Computed values

Within revPBE, the pyrite-type IrO₂ (001) surface (9.7 Å film) is found to have a workfunction of 5.3 eV.
zinc-blende SnC [F-43m] was studied in MACE-MPA-0 (machine-learned potential), where its volume per atom equals 16 Å^3/atom.
Within PBE+D3(BJ), 1T-HfS2 [P-3m1] is found to have a calculated Eg of 0.8 eV. In the lab, it shows a band gap of 1.9 eV.
Within PBE, the (100) surface of BaZnPF [P4/nmm] (6.3 Å film) is found to have an E_vac − E_CBM of 2.9 eV.
The (010) surface of BiAuO3 [Ama2] (19.8 Å film) was studied in PBEsol, where its E_vac − E_CBM equals 4.7 eV.
Within LDA, the point defect Zn_Ge⁰ in ZnGeN₂ [P3m1] (36-atom cell, from the pure elements) (remark: doubtful: it includes the strain energy of another functional's geometry) is found to have an E_f of 0.3 eV.
The (100) surface of Zr4TiC5 [C2/m] (9.5 Å film) was studied in PW91, where its workfunction equals 2.9 eV.
Within PBE, the ordered Sn₀.₅Ge₀.₅Se₀.₅Te₀.₅ (112̄0) surface [R3m] (4.2 Å film) is found to have an E_vac − E_CBM of 3.8 eV.
the ordered In₀.₇₅Ga₀.₂₅Sb (010) surface [Cm] (6.9 Å film) was studied in PBE, where its average nearest-neighbor distance equals 2.784 Å, its height difference between the highest and lowest nuclei in the film equals 5.293 Å and its minimum distance between any two atoms equals 2.677 Å.
ordered W₀.₇₅Mo₀.₂₅S₁.₂₅Te₀.₇₅ [Pm] was studied in PBE, where its hole effective mass (harmonic mean over directions) equals 1.564 mₑ.
Within PBEsol, the (0001) surface of Fe2Ni [P-3m1] (7.2 Å film) is found to have a magnetic moment per atom of 2.1 μB/atom.
Within PBEsol, HfZrS4 [P21/m] is found to have a lattice parameter along the a axis of 6.507 Å, a b of 3.756 Å, a cell length c of 10.05 Å, a D_calc of 5.658 g/cc, an average nearest-neighbor distance of 2.547 Å and a ∠(a, c) of the conventional cell of 108.0 degrees.
Zn9Te8Cl [Cm] (close pair) was studied in r2SCAN (remark: doubtful), where its defect pairing energy (negative when pairing is favourable) equals -1.834 eV.
Sn2PbSeTe2 [P3m1] was studied in RPBE (remark: doubtful: it includes the strain energy of another functional's geometry), where its ΔHf equals -0.3 eV per atom.
the CdZn₂S₂Se (100) surface [Imm2] (6.0 Å film) was studied in PBE, where its average nearest-neighbor distance equals 2.380 Å, its height difference between the highest and lowest nuclei in the film equals 4.572 Å and its minimum distance between any two atoms equals 2.313 Å.
Within optB88-vdW, the V₂W₃ (110) surface [C2/m] (4.1 Å film) (remark: doubtful: it includes the strain energy of another functional's geometry) is found to have a specific surface energy of 3.4 J m-2.